Q: What does r2SCAN0 give for trigonal yttrium fluoride (YF₃) (P31c)?
A: The calculated E_gap is 11.5 eV.

Q: What does r2SCAN+U+rVV10 give for cubic titanium dibromide (TiBr₂) (Fd-3m)?
A: The formation energy is -1.5 eV per atom.
Experiment gives TiBr2 (P-3m1) a formation enthalpy of -402 kJ/mol (298.15 K).